Calculated properties

At the transition-state theory on rev-vdW-DF2//r2SCAN+rVV10 level, the reaction Ru(EtCp)2 → C14H17Ru* + H* (by C-H scission, on the surface's metal atoms; Ru(EtCp)2 = bis(ethylcyclopentadienyl)ruthenium) at a full inhibitor layer of trimethoxy(propyl)silane (bound by Si(nPr)(OMe)3 → SiC5H13O2* + CH3O*; 1.7 per nm²) on clean (100)-oriented TiN surface (surface cell area 1.78 nm², p = 10 Pa) (remark: not checked against measurements; from a constrained structure, not a true saddle; its electronic state is in doubt; other bonds change too; with estimated vibrations) shows an Arrhenius Ea of the reaction from the adsorbed state at 250 °C of 2.14 eV and a log10(k/s⁻¹) from the adsorbed state at 250 °C of -7.2.